{"compound": "otherwise hydrogen-terminated Si(111) surface", "system": "band of the bend of SiH bonded to three Si (6 modes per cell) at the reacting site after the step SiH2Cl2(g) → SiHCl2* + H* (at two neighbouring top atoms (bare Si and bare Si)), cell covering 1.2 square nanometres", "method": "DFT-PBEsol", "remark": "the product may have lower forms", "mean harmonic wavenumber weighted by IR intensity [cm^-1]": 592}
{"compound": "gaseous ReH2⁻", "system": "quintet, anion of: rhenium dihydride", "method": "ωB97X-D3(BJ)", "harmonic vibrational frequency of mode 1 of 4 (ascending order) [cm^-1]": 342, "harmonic vibrational frequency of mode 2 of 4 (ascending order) [cm^-1]": 342, "harmonic vibrational frequency of mode 3 of 4 (ascending order) [cm^-1]": 1450, "harmonic vibrational frequency of mode 4 of 4 (ascending order) [cm^-1]": 1760}
{"compound": "hydroxylated (101) face of α-cristobalite SiO2 with 4.9 OH nm⁻² present as single silanols", "system": "band of the Si-O stretch of OH bonded to Si (mixed with the motion of the slab's own bonds; the higher in wavenumber of 2 such; one mode per cell) at the reacting site after the step Hf-O-H* + ZrCl4 → Hf-O-ZrCl3* + HCl (earlier: HfCl4 binds at O-H and loses Cl as HCl, then H2O replaces the grafted group's Cl with OH, releasing HCl (three times)), cell covering 1.6 square nanometres", "method": "rev-vdW-DF2", "remark": "such values missed their lab check in r2SCAN+rVV10; the product may have lower forms", "ω_harm [cm^-1]": 949}
{"compound": "4H-SiC", "system": "defect pair of an interstitial H atom and O substituting for C, 4H polytype, charge +1, C1 symmetry, local vibrational mode: the 4th highest of 4, in a phonon gap", "method": "DFT (r2SCAN)", "remark": "its lab check passed, but had no case like this; the structure may be metastable in r2SCAN", "harmonic vibrational wavenumber [cm^-1]": 644}
{"compound": "beta-Si3N4", "system": "defect pair of a Si vacancy and P substituting for Si, charge -3, Cs symmetry, local vibrational mode: the highest of 3 found about its light atoms, mainly a stretch of N-P", "method": "HSE06 at r²SCAN's lattice", "remark": "further local modes may be missing", "harmonic vibrational wavenumber [cm^-1]": 1448}
{"compound": "Ge(100)-(2×1), with one OH and one H on each dimer, and every OH on the same side of the row", "system": "band of the antisymmetric C-H stretch of CH3 bonded to N (the 3rd highest in wavenumber of 3 such; 4 modes per cell) at the reacting site after the step O-H* + Hf(NEtMe)4 → O-Hf(NEtMe)3* + HNEtMe, 1.3 nm² cell", "method": "DFT-PBEsol", "remark": "the product may have lower forms", "mean harmonic wavenumber weighted by IR intensity [cm^-1]": 2910}
{"compound": "α-Al2O3", "space_group": "No. 167", "system": "defect pair of Zn substituting for Al and C substituting for Al, charge 0, C1 symmetry, local vibrational mode: the 3rd highest of 3, mostly of atoms other than the defect's C", "method": "PBEsol at r²SCAN's lattice", "remark": "its lab check passed, but had no case like this", "harmonic vibrational wavenumber [cm^-1]": 1035}
{"compound": "gaseous W(O)H2⁺", "system": "doublet, cation of: dihydridooxotungsten", "method": "ωB97X-D3(BJ)", "harmonic vibrational frequency of mode 1 of 6 (ascending order) [cm^-1]": 542, "harmonic vibrational frequency of mode 2 of 6 (ascending order) [cm^-1]": 703, "harmonic vibrational frequency of mode 3 of 6 (ascending order) [cm^-1]": 710, "harmonic vibrational frequency of mode 4 of 6 (ascending order) [cm^-1]": 1184, "harmonic vibrational frequency of mode 5 of 6 (ascending order) [cm^-1]": 2140, "harmonic vibrational frequency of mode 6 of 6 (ascending order) [cm^-1]": 2156}
{"compound": "gaseous Zr(O)H2⁺", "system": "doublet, rearranged, cation of: dihydridooxozirconium", "method": "ωB97X-D3(BJ)", "harmonic vibrational frequency of mode 1 of 6 (ascending order) [cm^-1]": 385, "harmonic vibrational frequency of mode 2 of 6 (ascending order) [cm^-1]": 452, "harmonic vibrational frequency of mode 3 of 6 (ascending order) [cm^-1]": 487, "harmonic vibrational frequency of mode 4 of 6 (ascending order) [cm^-1]": 837, "harmonic vibrational frequency of mode 5 of 6 (ascending order) [cm^-1]": 1812, "harmonic vibrational frequency of mode 6 of 6 (ascending order) [cm^-1]": 3870}
{"compound": "m-HfO2", "system": "defect pair of an interstitial N atom and Si substituting for Hf, charge -1, at a 4-fold site of O, C1 symmetry, local vibrational mode: the 3rd highest of 4, mainly a stretch of O-Si", "method": "RPBE at r²SCAN's lattice", "remark": "its lab check passed, but had no case like this", "harmonic vibrational wavenumber [cm^-1]": 871}
{"compound": "clean GaN(0001)-2×2 with Ga adatoms", "system": "band of the symmetric stretch of H bonded to two Ga (mixed with the antisymmetric stretch of H bonded to two Ga; one mode per cell) at the reacting site after the step H2(g) → H* + H* (at an adatom and the nearest rest atom (bare Ga and bare Ga)), 1.0 nm² cell", "method": "DFT-PBEsol", "remark": "the product may have lower forms", "ω_harm [cm^-1]": 1026}
{"compound": "monoclinic ZrO2", "space_group": "No. 14", "system": "defect pair of an interstitial H atom and Nb substituting for Zr, charge -1, C1 symmetry, local vibrational mode: the highest of 3, mainly a stretch of Nb-H", "method": "RPBE at r²SCAN's lattice", "harmonic vibrational wavenumber [cm^-1]": 1671}
{"compound": "MgO", "system": "defect pair of Na substituting for Mg and B substituting for Mg, charge 0, Cs symmetry, local vibrational mode: the highest of 4", "method": "HSE06 at r²SCAN's lattice", "remark": "its lab check passed, but had no case like this", "harmonic vibrational wavenumber [cm^-1]": 1218}
{"compound": "bare Cu(111)", "system": "band of the skeletal bend at CH bonded to two C (mixed with the skeletal bend at CH bonded to two C and Cu; skeletal bend at C bonded to two C and N; the 5th highest in wavenumber of 5 such; one mode per cell) at the reacting site after the step aniline → NHPh* + H* (aniline dissociates at a bond to H), 0.9 nm² cell", "method": "rev-vdW-DF2", "remark": "such values missed their lab check in r2SCAN+rVV10; the product may have lower forms", "ω_harm [cm^-1]": 394}
{"compound": "a-InGaZnO4 (6.9 OH/nm²)", "system": "band of the O-H stretch of OH bonded to two Zn (the lower in wavenumber of 2 such; one mode per cell), cell covering 1.2 square nanometres", "method": "rev-vdW-DF2", "remark": "such values missed their lab check in r2SCAN+rVV10; one small patch, and a learned potential made the glass", "ω_harm [cm^-1]": 3503}
{"compound": "AlN(10-10), with one NH2 on each top Al and one H on each top N", "system": "band of the antisymmetric N-H stretch of weakly hydrogen-bonded NH2 bonded to Al (6 modes per cell) at the reacting site before the step N-H* + HfCl4 → N-HfCl3* + HCl, 0.9 nm² cell", "method": "DFT-PBEsol", "mean harmonic wavenumber weighted by IR intensity [cm^-1]": 3467}